Calculated properties

## TiN (100), bare, MoO2Cl2 adsorbed on a full inhibitor layer of iodoethane (bound by EtI → C2H5* + I*; 1.7 per nm²), supercell area of 1.78 nm²
r²SCAN+rVV10 results
remark: not checked against measurements
molecular adsorption energy (negative if bound): -3.67 eV